Simulation summary

According to DFT-r2SCAN, the monoclinic La2CoMnO6(010) surface (thickness t = 5.4 Å) has a maximum local spin moment of 3.203 μ_B.
According to DFT-HSE06, NiBi2O6 [P42/mnm] has a maximum local spin moment of 1.733 μ_B.
At the DFT-r2SCAN level, NiSeO4 [No. 63] shows a maximum local spin moment of 1.705 μ_B.
According to TM, La3Mn2Sb3O14 [No. 166] has a maximum local spin moment of 4.463 μ_B.
According to DFT-r2SCAN, KMnSbI6 [No. 149] has a maximum local spin moment of 4.440 μ_B.
According to N12, Mn2CoAl [No. 216] (remark: doubtful) has a maximum local spin moment of 2.122 μ_B.
According to DFT-HSE06, the (010) surface of Pb2FeBiO6 [C2/m] (11.3 Å film) (remark: not the ground state) has a maximum local spin moment of 2.741 μ_B.
At the WC level, In substituting for Zr in ZrO2 [Pca21] (1 in 8) (remark: doubtful: the cell may not be fully relaxed) shows a maximum local spin moment of 0.162 μ_B.